Computed values

* amorphous HfO2 surface with an OH density of 6.7 nm⁻², reaction O-H* + Hf(NMe2)4 → O-Hf(NMe2)3* + HNMe2 (Hf(NMe2)4 = tetrakis(dimethylamido)hafnium) at a full inhibitor layer of methoxytrimethylsilane (bound by SiMe3(OMe) + H* → SiC3H9* + CH4O; 2.5 per nm²), less one molecule per cell,, A = 1.19 nm², P = 10 Pa: transition-state theory on r²SCAN+rVV10 (remark: not checked against measurements; from a constrained structure, not a true saddle; one patch of a glass that a learned potential made; with estimated vibrations) log10 of the net rate per site in s⁻¹, ignoring competing reactions (150 °C) 4.1, log10 of the net rate per site in s⁻¹, ignoring competing reactions (250 °C) 4.1, log10 of the net rate per site in s⁻¹, ignoring competing reactions (350 °C) 3.6
* amorphous Al2O3 surface with an OH density of 7.2 nm⁻², reaction MoCl5 → MoCl4* + Cl* at a full inhibitor layer of benzotriazole (bound by benzotriazole + OH* → C6H4N3* + H2O; 3.6 per nm²), less one molecule per cell,, A = 1.11 nm², P = 10 Pa: transition-state theory on r²SCAN+rVV10 (remark: not checked against measurements; a product has no bond to the surface, and might desorb; an unconfirmed saddle; one patch of a glass that a learned potential made; other bonds change too; the product can fall back, so it assumes a further step that takes 1 s; the slab has a lower form; with estimated vibrations) log10 of the net rate per site in s⁻¹, ignoring competing reactions (250 °C) 2.3, log10 of the net rate per site in s⁻¹, ignoring competing reactions (400 °C) -0.1, log10 of the net rate per site in s⁻¹, ignoring competing reactions (550 °C) -2.6
* Si(100)-(2×1), with one H on each dimer atom, reaction Si-H* + GeH4 → Si-GeH3* + H2, 1.18 nm² cell, gas at 10 Pa: transition-state theory on rev-vdW-DF2//r²SCAN+rVV10 (remark: this method missed its lab check on sticking probabilities; a lower path may exist; an upper limit; with estimated vibrations) log10 of the net rate per site in s⁻¹, ignoring competing reactions (150 °C) -20.7, log10 of the net rate per site in s⁻¹, ignoring competing reactions (250 °C) -16.3, log10 of the net rate per site in s⁻¹, ignoring competing reactions (350 °C) -13.3, log10 of the net rate per site in s⁻¹, ignoring competing reactions (450 °C) -11.1
* TiN(100) (clean surface), reaction [C6H6N]* + Ru(EtCp)2 → EtCp* + [C6H6N]Ru(EtCp)* (Ru(EtCp)2 = bis(ethylcyclopentadienyl)ruthenium) at a full inhibitor layer of aniline (bound by aniline → C6H6N* + ½ H2; 4.5 per nm²), less one molecule per cell,, A = 1.78 nm², P = 10 Pa: transition-state theory on optB88-vdW//r²SCAN+rVV10 (remark: not checked against measurements; a lower path may exist; from a constrained structure, not a true saddle; its electronic state is in doubt; the final products' energy is unknown; with estimated vibrations) log10 of the net rate per site in s⁻¹, ignoring competing reactions (150 °C) -47.6, log10 of the net rate per site in s⁻¹, ignoring competing reactions (250 °C) -38.7, log10 of the net rate per site in s⁻¹, ignoring competing reactions (350 °C) -32.6